In the lab, Pb3O4 (red lead, P42/mbc) shows a band gap of 2.25 eV. According to HSE06, Pb3O4 (Pbam) has a theoretical band gap of 1.87 eV.